tetragonal SmPt2B2C (I4mm) by r2SCAN (remark: 4f moments left out) => magnetization M 0.00 Bohr magnetons per atom
rhombohedral Y3Te2Se2 (R-3m) by optB86b-vdW => magnetization M 0.00 Bohr magnetons per atom
powellite (calcium molybdate) by r²SCAN+rVV10 => magnetization M 0.00 Bohr magnetons per atom
BaLaY2In4 (P4/mmm) by PBE => magnetization M 0.00 Bohr magnetons per atom
tetragonal K2MgAs2O7 (P-421m) by r2SCAN => magnetization M 0.00 Bohr magnetons per atom
orthorhombic SrAl6 (Cmmm) by PBEsol => magnetization M 0.00 Bohr magnetons per atom
orthorhombic Hg2SiO4 (Fddd) by r²SCAN+rVV10 => magnetization M 0.00 Bohr magnetons per atom
hexagonal RuOs3B4 (P-6m2) by r2SCAN => magnetization M 0.00 Bohr magnetons per atom
orthorhombic CsPbCl3 (Pnma) by r²SCAN+rVV10 => magnetization M 0.00 Bohr magnetons per atom
trigonal Re2Pd2Ag (P-3m1) by BEEF-vdW => magnetization M 0.00 Bohr magnetons per atom
CsWO3(OH) (P21) by r2SCAN => magnetization M 0.00 Bohr magnetons per atom
BiIO6 (R-3) by r²SCAN+rVV10 => magnetization M 0.00 Bohr magnetons per atom
rhombohedral Ti6CCl12 (R-3) by r²SCAN+rVV10 => magnetization M 0.00 Bohr magnetons per atom
rhombohedral Ti2VB2C2 (R3m) by PBEsol => magnetization M 0.00 Bohr magnetons per atom
trigonal Pd3Pb4 (P-3m1) by r²SCAN+rVV10 => magnetization M 0.00 Bohr magnetons per atom
BiMoO4Cl (C2/m) by HSE06+D3 => magnetization M 0.00 Bohr magnetons per atom
tetragonal ZrPtAu (I4mm) by r2SCAN => magnetization M 0.00 Bohr magnetons per atom
ellisite (Tl3AsS3) (R3m) by r2SCAN => magnetization M 0.00 Bohr magnetons per atom
cubic PtSnSb (P213) by PBEsol => magnetization M 0.00 Bohr magnetons per atom
CaCu2Si (P63/mmc) by r2SCAN => magnetization M 0.00 Bohr magnetons per atom
monoclinic Ag2CdGa4Se8 (P2) by r²SCAN+rVV10 => magnetization M 0.00 Bohr magnetons per atom
α-cadmium chromate by r2SCAN => magnetization M 0.00 Bohr magnetons per atom
2H-zinc selenide by r²SCAN+rVV10 => magnetization M 0.00 Bohr magnetons per atom
Na2Mg(CO3)2 (R-3) by HSE06+D3 => magnetization M 0.00 Bohr magnetons per atom